First-principles data

Nb₃SBr₇ (#156), substitutional oxygen impurity at the bromine site, site 3d at 0.83 0.17 0.73 by r2SCAN+rVV10 with HSE06 band edges → zero phonon line (hole capture at charge -1) 1.22 eV, relaxation energy (hole capture at charge -1) 0.29 eV, mean phonon energy (hole capture at charge -1) 42 meV, lower bound on the Huang Rhys factor (hole capture at charge -1) 7.0, classical barrier to nonradiative capture (hole capture at charge -1) 0.72 eV, emission peak if radiative (hole capture at charge -1) 0.92 eV
Mg₃ZnO₄ (#215), interstitial oxygen by HSE06 → transition level above valence band (+1/0) 0.37 eV, transition level below conduction band (+1/0) 4.08 eV, transition level above valence band (0/-2) 3.88 eV, transition level below conduction band (0/-2) 0.58 eV
Ca₂Pd₂Sb(001) surface (#15), top layer Ca, then Pd by r²SCAN → work function 2.59 eV
ScGa₃N₄ (#8), antisite nitrogen on the gallium sublattice, site 2a at 0.5 0 0.49 by HSE06 (remark: further charges may be stable) → transition level above valence band (+2/+1) 1.36 eV, transition level below conduction band (+2/+1) 2.03 eV, transition level above valence band (+1/0) 1.64 eV, transition level below conduction band (+1/0) 1.74 eV, transition level above valence band (0/-1) 2.42 eV, transition level below conduction band (0/-1) 0.97 eV